First-principles data

Compound  Theory  Remark  PKa at 25 °C
loss of H⁺ from the neutral complex [TaCl(OH)<sub>4</sub>(H<sub>2</sub>O)] to give [TaOCl(OH)<sub>3</sub>(H<sub>2</sub>O)]⁻ in water  r2SCAN-D4/SMD//B3LYP-D4 with 12 explicit outer waters  the same calculation in ωB97M-V/SMD missed its lab check; the method's mean absolute error on like measurements is 2.6 log units  2.9